{"compound": "Na3ReF8", "space_group": "I4/mmm", "method": "r²SCAN", "energy above the hull (EAH) [meV per atom]": 6, "cohesive energy of the solid [eV/atom]": 4.20, "theoretical density [g/cc]": 4.75, "formation energy per atom including spin-orbit coupling [eV/atom]": -2.709}
{"compound": "BaCeAuTeSe2", "space_group": "Cmcm", "method": "r2SCAN+rVV10", "saturation magnetic polarisation Js [T]": 0.064}
{"compound": "Ni3Zn7", "space_group": "C2/m", "method": "r²SCAN", "cell volume per atom [Å³ per atom]": 12.4}
{"compound": "Sr2GaSnTe5", "space_group": "Cmc21", "method": "r2SCAN+rVV10", "occupation n_5s per Te atom": 1.8, "Te 5s-band center vs. EF (occupied states) [eV]": -10.87, "occupation n_5p per Te atom": 4.7, "Te 5p-band center vs. EF (occupied states) [eV]": -2.22}
{"compound": "Fr2CrF5", "space_group": "P4/mmm", "method": "r2SCAN+U", "magnitude of the Cr spin magnetic moment with spin-orbit coupling [μ_B]": 2.39}
{"compound": "Hf3Nb2Sn3", "space_group": "P63/mcm", "method": "r²SCAN", "plasma energy ħω_p [eV]": 2.35, "root-mean-square Fermi velocity [×10⁵ m/s]": 2.62, "figure of merit ρ0λ [×10⁻¹⁶ Ω m²]": 25.5, "minimum unscreened plasma frequency [eV]": 2.03, "maximum plasma energy ħω_p [eV]": 2.89, "resistivity scaling figure of merit ρλ for the best axis [×10⁻¹⁶ Ω m²]": 19.7}
{"compound": "TiNbAu", "space_group": "P21/m", "method": "r²SCAN", "cell volume per atom [Å³ per atom]": 17.3}
{"compound": "Sr2Ga3Al4Ge", "space_group": "P-4m2", "method": "r²SCAN", "occupation n_4s per Ga atom": 1.1, "Ga 4s-band center vs. EF (occupied states) [eV]": -6.84, "occupation n_4p per Ga atom": 2.6, "Ga 4p-band center vs. EF (occupied states) [eV]": -3.07, "occupation n_3p per Al atom": 2.1, "Al 3p-band center vs. EF (occupied states) [eV]": -3.80}
{"compound": "Zr5AuIn4", "space_group": "P4/mmm", "method": "r²SCAN", "occupation n_5p per In atom": 2.3, "In 5p-band center vs. EF (occupied states) [eV]": -2.80}
{"compound": "TlAlI4", "space_group": "P2_1/c", "method": "r2SCAN+rVV10", "conduction-band density-of-states effective mass [m_e]": 2.0, "effective density of states in the conduction band at 300 K [cm⁻³]": 7.2e+19, "CB1–CB2 separation [eV]": 0.00, "mh* [m_e]": 3.1, "density of states effective mass of holes [m_e]": 4.0, "effective DOS Nv (T = 300 K) [cm⁻³]": 2e+20}
{"compound": "Nb5CrRu4", "space_group": "P4/mmm", "method": "r²SCAN", "cell volume per atom [Å³ per atom]": 15.6}
{"compound": "Mg2NiIn3", "space_group": "Cmcm", "method": "r²SCAN", "ρ × λ (worst axis) [×10⁻¹⁶ Ω m²]": 31.0}
{"compound": "TaFe4Ag", "space_group": "F-43m", "method": "r²SCAN", "mean Bader effective charge QB of Ta [e]": 1.06, "mean Bader effective charge QB of Fe [e]": -0.16, "mean Bader effective charge QB of Ag [e]": -0.43}
{"compound": "WTe2", "space_group": "C2/m", "method": "r2SCAN+rVV10", "cell volume per atom [Å³ per atom]": 26.4}
{"compound": "MgNiRh2", "space_group": "P4/mmm", "method": "HSE06", "theoretical energy gap [eV]": 0.00}
{"compound": "Nb3NiN", "space_group": "Cmcm", "method": "r²SCAN", "mean Bader atomic volume of niobium [Å3]": 14.4, "mean Bader atomic volume of nickel [Å3]": 16.0, "mean Bader atomic volume of nitrogen [Å3]": 10.0}
{"compound": "Sr3RhO6", "space_group": "C2/m", "method": "r²SCAN", "occupation n_4d per Rh atom": 6.4, "band center ε_4d − E_VBM of occupied Rh states [eV]": -4.77, "occupation n_2p per O atom": 5.0, "band center ε_2p − E_VBM of occupied O states [eV]": -1.82}
{"compound": "LaAg3Au", "space_group": "I4mm", "method": "r²SCAN", "ρ × λ (worst axis) [×10⁻¹⁶ Ω m²]": 19.8}
{"compound": "Na2MnIn2O6", "space_group": "C2/m", "method": "r2SCAN+U shifted to the HSE06 gap", "principal refractive index at 589 nm (axis nearly normal to the ab plane)": 1.91, "principal refractive index at 589 nm (4° from a)": 2.10, "index of refraction along b at a wavelength of 589 nm": 2.13}
{"compound": "orthorhombic inverse perovskite Ca3SiO", "space_group": "Pnma", "method": "r²SCAN", "ΔEf [eV/atom]": -1.64}
{"compound": "YMnInSe3", "space_group": "Cmcm", "method": "r2SCAN+rVV10", "mean Bader effective charge QB of Y [e]": 1.93, "mean Bader effective charge QB of Mn [e]": 1.00, "mean Bader effective charge QB of In [e]": 0.67, "mean Bader effective charge QB of Se [e]": -1.20}
{"compound": "CuV2O6", "space_group": "C2/c", "method": "r2SCAN+U", "magnetization M [μB per atom]": 0.00}
{"compound": "ZrPdCuGa", "space_group": "F-43m", "method": "r²SCAN", "unscreened Drude plasma energy [eV]": 3.87, "energy of the lowest plasmon mode [eV]": 14.19, "interband absorption edge [eV]": 0.43, "solar absorptivity of the opaque material [%]": 49, "daylight transmittance of a 10 nm film [%]": 32, "mean imaginary part of the interband dielectric function from 800 to 2500 nm": 26}
{"compound": "Hf2Fe12P7", "space_group": "P-6", "method": "r²SCAN", "saturation magnetic polarisation Js [T]": 0.015, "electron spin polarisation at εF [%]": -55}
{"compound": "Rh5IrZn6", "space_group": "Cmmm", "method": "r²SCAN", "ΔEf [eV/atom]": -0.39}
{"compound": "LaMg4Zn8", "space_group": "I4/mmm", "method": "r²SCAN", "optical dielectric constant (real part, 633 nm)": -21, "imaginary dielectric function ε2(633 nm)": 34}
{"compound": "Sr2Co2O5", "space_group": "P4/mmm", "method": "r2SCAN+U", "electron effective mass in the ab plane [m_e]": 0.72, "electron m* (∥ c) [m_e]": 1.0}
{"compound": "C15H11Br2MnN3", "space_group": "C2/c", "method": "r2SCAN+rVV10", "theoretical energy gap [eV]": 1.32}
{"compound": "FeRhF6", "space_group": "P-31c", "method": "r2SCAN+U", "spin splitting between the valence band edges [eV]": 0.08, "E_CBM(opposite spin) − E_CBM [eV]": 0.75}
{"compound": "La3Zn4Sn4", "space_group": "C2/m", "method": "r²SCAN", "optical dielectric constant (real part, 633 nm)": 5.1, "imaginary dielectric function ε2(633 nm)": 21}
{"compound": "ZrCuSi", "space_group": "I4/mmm", "method": "r²SCAN", "zirconium electric field gradient (Vzz) [×10²¹ V/m²]": 0.26, "asymmetry parameter η of the Zr EFG tensor": 0.00, "magnitude of the Zr quadrupole coupling constant [MHz]": 1.12, "highest Zr NQR frequency [MHz]": 0.335, "copper electric field gradient (Vzz) [×10²¹ V/m²]": 1.79, "asymmetry parameter η of the Cu EFG tensor": 0.38}
{"compound": "C14H19NO3", "space_group": "P2_1", "method": "r2SCAN+rVV10", "energy offset between the first and second valence bands [eV]": 0.00}